Simulation summary

α-cristobalite SiO2(101) with 4.9 single silanols per nm², band of the Si-O stretch of O bonded to Ru and Si (one mode per cell) at the reacting site after the step O-Ru(C5H5)* + H2O + H2O → O-Ru(OH)* + CpH + H2O (earlier: RuCp2 binds at O-H and loses Cp as CpH), 1.6 nm² cell by r2SCAN+rVV10 (remark: such values missed their lab check in r2SCAN+rVV10; the product may have lower forms) -> harmonic frequency 1037 1/cm, harmonic wavenumber ν̃ of the deuterated analogue (D instead of H) 1036 1/cm
4H-SiC(0001) with one F on each top Si atom, etch step (*C)3SiF + F(g) → (*C)2SiF2 + *C• (F• breaking the Si-C back bond, from the Si side), surface area of 0.98 nm² per cell by r2SCAN+rVV10 (remark: on the hexagonally stacked one of this polytype's two terraces) -> Si-F separation at the saddle point (bond formed in the reaction) 2.50 Å, Si-C separation at the saddle point (bond broken in the reaction) 1.89 Å, lower bound on the imaginary frequency of the first-order saddle point 210 1/cm
β-trisilicon tetranitride, S substituting for N, N position 2c on the triad axis, defect with net charge -1 by GGA-PBEsol (remark: its small supercell probably lowers the symmetry) -> distance between S and its nearest Si neighbour 2.05 Å, radial force constant of the shortest S–Si pair 16.0 eV/Å², S–Si distance to the 2nd nearest Si atom 2.06 Å, k_stretch(S–Si) for the 2nd closest Si atom to S 15.1 eV/Å², S–Si distance (3rd nearest Si atom) 3.09 Å, S–Si bond-stretching force constant k (3rd closest Si atom) 0.9 eV/Å²
*SiH4 + *F → *SiH3 + *HF on tetragonal MoSi2(112), Si-terminated, with 9.7 F/nm² preadsorbed, in-plane cell area 1.24 nm² by RPBE//rev-vdW-DF2 (remark: not checked against measurements; the surface itself rearranges; may include a further rebuilding of the surface) -> surface reaction energy ΔE, each adsorbate in its own cell 0.69 eV
hafnium zirconate in Pc, monoclinic, Fe substituting for Hf, total spin moment of 4 μB in the +2 charge state and 5 μB in the +1 charge state, with a metastable structure in the +2 charge state by DD-r2SCAN (remark: the same atoms are lower as another defect; may be a broken-symmetry spin state; the spin is unsure; such values missed their lab check) -> effective phonon energy at charge +2, +2/+1 configuration coordinate 27 meV, relaxation energy in charge state +1, from the equilibrium geometry of charge state +2 1.31 eV, Huang–Rhys factor in charge state +1, starting from the geometry of charge state +2 38, effective phonon energy at charge +1, +2/+1 configuration coordinate 29 meV, PL band width W(0 K) for electron capture by the +2 state 0.54 eV
reaction Mo(PhEt)2* → Mo(PhEt)* + PhEt* on Mo(321), PhEt: ethylbenzene by rev-vdW-DF2 (remark: this method missed its lab check; an adsorbate's ring lies on the surface, and has nearly left its metal; the barrier may be too low, as DFT didn't follow the whole path) -> activation barrier relative to the adsorbed reactant 0.33 eV
the aqueous cleavage of the Ge-O bond of Ge(SiH3)3-OH (a cluster model of SiGe) by HF, 3 further explicit waters, etchant at 1 mol/L, direct path with no adduct by ωB97M-V/C-PCM//B3LYP-D4 (remark: this method missed its lab check) -> ΔG(separated reactants → reactant complex) at 25 °C 17.8 kJ/mol, G(TS) − G(separated reactants) for Ge–F bond making, Ge–O bond breaking and 4 H transfers at 25 °C 78.3 kJ/mol, relative free energy of the product complex (PC) at 25 °C, with the sum of the isolated reactants set to zero 2.7 kJ/mol
fivefold site on the (01-12) surface of GaF3, ligand transfer F* + BBr3 → Br* + BFBr2, which hands Br to a top Ga atom (originally bonded to 5 F), surface area of 2.01 nm² per cell by r2SCAN+rVV10 -> length of the Br–Ga bond formed in the reaction, in the product geometry 2.75 Å
h-boron nitride in P63/mmc, hexagonal, complex formed by C substituting for B and a missing B atom, at the measured lattice, charge -1, spin 1/2, about Cs symmetry, nucleus: N with 2 B at 1.39 Å, with the most spin by HSE -> net p-electron spin within the atom's projector augmented-wave sphere 0.324 electrons
GaN (10-10) surface, otherwise clean, reaction NH3(g) + CH3* → NH2* + CH4(g) (exchange with a surface group; the molecule's H atom bonds to the surface group's C atom, and the rest of the molecule stays on the surface) at a surface B atom next to N, neighbouring N site occupied by H, cell area 1.32 nm² by r2SCAN+rVV10 -> d(H–C) at the TS (bond formed) 1.33 Å, TS bond length of the N–H bond that is cleaved 1.43 Å, TS bond length of the B–C bond that is cleaved 2.16 Å, minimum possible magnitude of the imaginary frequency at the saddle point 1223 1/cm
cleavage of the Si–Si bond in the Si cluster model SiH(SiH3)2-SiH3 by HF in water, explicit solvation by 2 further H2O, 1 mol dm⁻³ etchant, associative mechanism as an alternative to the lowest route found by DLPNO-CCSD(T)/CBS//B3LYP-D4 plus ωB97M-V/SMD solvation (remark: this method missed its lab check) -> activation free energy at 25 °C (largest rise from the reactants or any earlier minimum) 154.0 kJ/mol
fluorinated anatase TiO2(001) (4.7 terminal F per nm²) with 6.2 HF per nm² adsorbed on it, surface area of 1.28 nm² per cell by r2SCAN+rVV10 (remark: a rebuilt layer, which a real surface needn't reach) -> average Bader charge on added F atoms coordinated to 2 Ti -0.73 e, mean length of the F-Ti bonds formed by added F with Ti coordination number 2 1.955 Å
Al7BN8 in Cm, monoclinic, Ti substituting for B, ordered phase of the alloy by DD-RSH-CAM -> r_min(Ti–N), charge state q = -3 2.12 Å, magnitude of the Ti displacement from its lattice site for defect charge -3 0.23 Å
a-InGaZnO (In:Ga:Zn = 1:1:2), O atom (bonded to 2 In and 1 Zn; 3.62 Å from the defect) at an O vacancy (charge +2; the missing O was bonded to 2 In and 2 Zn; nearest metals Zn at 2.3 Å, In at 2.3 Å, In at 2.3 Å, Zn at 2.8 Å and Zn at 3.2 Å) by LAK on r2SCAN geometries (remark: such values missed their lab check; a learned potential made the glass) -> ¹⁷O C_Q 3.74 MHz
a-In-Ga-O (cation ratio In:Ga = 1:5), O atom (bonded to 3 Ga at 1.84 to 1.95 Å), defect-free, melt-quenched sample 6 by r2SCAN with semicore states (remark: such values missed their lab check; a learned potential made the glass) -> ¹⁷O C_Q 5.48 MHz
(110)-oriented InP with a clean surface, etch step SF4(g) → 2 F (each on 1 In) + SF2 (on 1 P) (SF4 breaking its S-F bond), surface area of 1.47 nm² per cell by RPBE//r2SCAN+rVV10 (remark: not checked against measurements) -> ΔE from the separated reactants to the product -0.81 eV